We ran r2SCAN on Cu<sub>2</sub>CdO<sub>4</sub> (copper cadmium oxide) (I4<sub>1</sub>/a) and found that its calculated density is 6.76 g/cm³, its energy relative to the most stable decomposition products is -65 meV/atom and its cohesive energy (E<sub>coh</sub>) is 3.76 eV/atom.
When Cd<sub>3</sub>SnTe<sub>5</sub> (cadmium tin telluride) (P1) is calculated with r²SCAN+rVV10, the calculated density is 5.80 g/cm³, the energy relative to the most stable decomposition products is 29 meV/atom and the cohesive energy (E<sub>coh</sub>) is 2.60 eV/atom.
When the (104) surface of MgNi2As2 (I4/mmm) (no spin) is calculated with r2SCAN, the electron work function is 4.55 eV.
When Ca<sub>4</sub>Fe<sub>6</sub>Ni<sub>5</sub> intermetallic (P-62m) is calculated with r2SCAN, the maximum local moment m<sub>max</sub> is 2.96 μB, the net magnetization is 0.87 T, the magnitude of the spin polarisation of the Fermi-level density of states is 72 % and the energy advantage of parallel spin alignment over the best alternative arrangement is 26 meV per magnetic atom.
When Sc<sub>2</sub>CuGe (scandium copper germanide) (Amm2) is calculated with r2SCAN, the calculated density is 5.03 g/cm³, the energy relative to the most stable decomposition products is 68 meV/atom, the cohesive energy (E<sub>coh</sub>) is 4.57 eV/atom and the total DOS at the Fermi energy is 0.45 per eV per atom.
When the (001) facet of ZrTaS (zirconium tantalum sulfide) (P4/nmm) is calculated with r²SCAN+rVV10, the E<sub>surf</sub> is 0.43 J/m^2.
When the (10-10) facet of LiFeO<sub>2</sub> (lithium iron oxide) (P6<sub>3</sub>mc) is calculated with r2SCAN, the valence band maximum below the vacuum level is 4.29 eV.
When CoV(BO3)2 (R-3) is calculated with r2SCAN, the total magnetic moment per atom is 0.20 μB per atom.